Computed values

According to r2SCAN meta-GGA, a chlorine substitutional on nitrogen (Cl_N) in cubic BN (defect charge of +2) has an off-center displacement of Cl of 0.00 Å.

At the r2SCAN meta-GGA level, a chlorine substitutional on nitrogen (Cl_N) in GaN (defect charge of +2) shows an off-center displacement of Cl of 0.05 Å.

According to r2SCAN meta-GGA, a substitutional chlorine atom (Cl_Si) in Si (defect charge of +1) (remark: rough, as its electronic state depends on the k-points; its structure depends on the supercell's size) has an off-center displacement of Cl of 0.34 Å.

At the r2SCAN meta-GGA level, a chlorine substitutional on phosphorus (Cl_P) in InP (defect charge of +2) shows an off-center displacement of Cl of 0.01 Å.